Computed values

PBEsol ΔSCF on r2SCAN+rVV10 geometries gives an F atom (bonded to Xe, and to Al of the surface) of intact adsorbed XeF2 on amorphous Al2O3 bearing 7.2 fluorine atoms per square nanometer (0.90 nm⁻² coverage) (remark: its lab check passed, but had no case like this; one small patch, and a learned potential made the glass; the surface is metastable, as it has a lower form; at best metastable, as a reacted form is lower; less sure, as electrons probably drifted into a level that the hole pulls down) an E_B(F 1s) (adsorbate-free surface E_vac = 0, calibrated to one experimental line) of 692.68 eV.
ωB97M-V//ωB97X-D3(BJ) predicts that gaseous GaMe2(C2H4) (name: (ethylene)dimethylgallium) (remark: not checked against measurements) has an AEA of 1.06 eV.
transition-state theory on HSE06-D3(BJ)//r2SCAN+rVV10 gives the reaction Si-H* + SnCl4 → Si-Cl* + SnHCl3 on Si(100)-2×1:H, with a single H on every dimer atom (at a gas pressure of 10 Pa, in a 1.18 nm² simulation cell) (remark: r2SCAN+rVV10 missed its lab check on sticking probabilities) an Arrhenius E_a of the reaction from the adsorbed state at 250 °C of 1.01 eV, a log10 of the rate constant from the adsorbed state in s⁻¹ at 250 °C of 2.6, a log10(k_rev/s⁻¹) at 250 °C of 1.1 and a log10 of the reactive uptake coefficient at 250 °C of -9.0.
PBEsol (partly with r2SCAN force constants) + T-matrix and Boltzmann transport gives a vanadium dopant on a Ge site in zinc-blende GeSi (ordered configuration, -1 charge state, 2 unpaired spins, carrier scattering excluded, defect density 1e20 cm⁻³) (remark: the same calculation in r2SCAN missed its lab check on dopants that give free carriers; leaves out scattering by the defect's spin or reorientation; from a small supercell, whose images affect the defect strongly; the real, disordered material conducts heat much less well) a lattice thermal conductivity κ_L at 300 K for a boundary mean free path of 20 nm of 7.10 W/m·K, a lattice thermal conductivity κ_L at 300 K for a boundary mean free path of 100 nm of 14.2 W/m·K and a lattice thermal conductivity κ_L at 300 K for a boundary mean free path of 1000 nm of 25.4 W/m·K.
r2SCAN molecular dynamics gives a primary knock-on magnesium atom in cubic magnesia (MgO) in Fm-3m (184-atom simulation box at 0 K, 6 bonded O neighbours, knock-on along [-0.1 0.11 -1] at 8° to the direction towards one of them, O atom 2.1 Å forward along the recoil axis and 0.3 Å off it) (remark: not checked against measurements) a stored energy of the relaxed damage for a recoil energy of 97.2 eV of 10.05 eV and a stored energy of the relaxed damage for a recoil energy of 106 eV of 10.05 eV.
r2SCAN+rVV10 gives the band of the rock of CH3 bonded to C (mixed with the C-C stretch of CH3 bonded to C; the 3rd highest in wavenumber of 4 such; 2 modes per cell) at the reacting site after the step N-H* + Hf(NEtMe)4 → N-Hf(NEtMe)3* + HNEtMe on α-cristobalite SiO2(101) slab bearing 4.9 NH2 per square nanometer of surface (1.6 nm² surface cell) (remark: such values missed their lab check in r2SCAN+rVV10; one of several forms of this termination; the product may have lower forms) a harmonic vibrational frequency (intensity-weighted average) of 883 cm-1 and a harmonic frequency of the deuterated isotopologue (D replacing H) of 732 cm-1.
ωB97X-D3(BJ) predicts that gaseous WEtF5 (name: ethylpentafluorotungsten) has a zero-point vibrational energy (ZPVE) of 2.110 eV.
r2SCAN+rVV10 predicts that the reaction B-C + H2 → B-H + H-C of one molecule with one B-C bond in amorphous SiBCN with 8% H (modelled as Si28B24N54C8H10) (at one 1.64 Å bond picked for a low transition state, with the attacked B bonded to 1 N and 2 C, and the leaving C to 2 B and 2 Si at angles of 91°, 117° and 121° to the bond) (remark: this method missed its lab check on reaction energies; the glass is a bond-switching model; this glass's gap and easiest reactions may be those of defects) has a reaction free energy (25 °C, 1 bar of each gas) of -0.52 eV, a reaction free energy (400 °C, 1 bar of each gas) of -0.02 eV and a reaction free energy (900 °C, 1 bar of each gas) of 0.67 eV.
RPBE ΔSCF on r2SCAN+rVV10 geometries gives a Si atom (bonded to 4 F, and to Ni of the surface) of intact adsorbed SiF4 on clean NiAl(110) surface (1.08 nm⁻² coverage) (remark: not checked against measurements; partly dissociated, with a bond stretched by over 18%) a Si 2p3/2 binding energy shift relative to Si bonded to 4 F in gas-phase SiF4, with the work function of the adsorbate-free surface added of -4.92 eV.
rev-vdW-DF2//r2SCAN+rVV10 gives the etch step *MoO2 + *O → MoO3(g) (the Mo is an adatom, and takes O from the terrace) on Mo(110) + 3.6 O nm⁻² (terrace) (1.12 nm² supercell) (remark: not checked against measurements; a lower path may exist; its electronic state is in doubt) a ΔE‡ of 1.30 eV, a reverse activation energy from an intermediate of 0.38 eV and a highest overall barrier between any state and a later state, with the desorption step counted of 6.86 eV.
ωB97M-V//ωB97X-D3(BJ) predicts that the electron-induced cleavage of a free Fe(CO)(NO) molecule into neutral Fe(NO), the CO⁺ fragment ion and 2 outgoing electrons (remark: not checked against measurements; spin-contaminated; a ground state's spin is unsure) has a 0 K thermochemical threshold energy of 15.61 eV.
r2SCAN meta-GGA gives Pca21-phase ZrO2 with Ta on 12.5% and vacancies on 3.12% of the cation sites, the vacancies compensating the dopant charge (all stresses relaxed to zero, one SQS model Zr27Ta4O64, homogeneous (not domain-wall) switching with polar and spacer layers swapped) (remark: not checked against measurements) a barrier height for polarization switching of 40.5 meV per formula unit, a relative energy of the reversed state (initial state = 0, dopants not redistributed) of 2.9 meV per formula unit and a switched charge density along c divided by two (P_s) of 51.0 μC cm⁻².
r2SCAN-D4//ωB97X-D3(BJ) gives the gas-phase dissociative ionization e⁻ + ZnMe(hmds) → ZnMe⁺ + hmds + 2 e⁻ (hmds: bis(trimethylsilyl)amido) (remark: not checked against measurements) a 0 K thermochemical threshold energy of 11.31 eV.
rev-vdW-DF2 predicts that Ti(CH3NCH2)(N(CH3)2)2Cp adsorbed on Al-terminated Al3Ti(110) has a nearest-neighbour C_ads–Al_surf distance of 2.08 Å, a nearest-neighbour N_ads–Al_surf distance of 2.05 Å, a r_max(Ti–C), adsorbate-internal bonds of 2.45 Å, an adsorbate Ti–H bond length of 2.06 Å, a r_max(Ti–N), adsorbate-internal bonds of 2.27 Å and a r_max(C–N), adsorbate-internal bonds of 1.48 Å.
r2SCAN meta-GGA predicts that a Ga atom (with a share of the trapped electrons; neighbours O at 1.87, 1.91 and 1.96 Å; nearest metal Zn at 2.61 Å; 1.46 Å from the defect) at an O vacancy (charge 0; the missing O was bonded to 1 In, 1 Ga and 1 Zn; nearest metals Ga at 1.5 Å, Zn at 1.7 Å, In at 2.1 Å, Ga at 2.8 Å and Ga at 3.3 Å) in amorphous InGaZnO4 of low density (5.53 g/cm³) (remark: such values missed their lab check; a learned potential made the glass) has a ⁷¹Ga NMR quadrupolar coupling parameter C_Q of -17.4 MHz and an asymmetry parameter of the nuclear quadrupole interaction of 0.53.
r2SCAN meta-GGA predicts that Fe on Hf's site in HfZrO4 in Pc (an ordered alloy, in its lowest form at each charge) (remark: the supercell may bias an open shell's anisotropy; not checked against measurements) has a lowest eigenvalue of the elastic dipole tensor in charge state -2, with the Fermi level at the VBM (positive for lattice expansion) of 0.0 eV, an intermediate principal component of the defect elastic dipole in charge state -2, Fermi energy at the valence-band maximum, positive for a defect that expands the host of 6.9 eV and a maximum eigenvalue of the elastic dipole tensor P_ij for q = -2 and E_F = E_VBM (positive = expansive) of 7.3 eV.